| compound | symmetry | theory | formation energy [eV/atom] |
|---|---|---|---|
| Au<sub>3</sub>PdMn<sub>2</sub> | Cmmm | r2SCAN meta-GGA | -0.33 |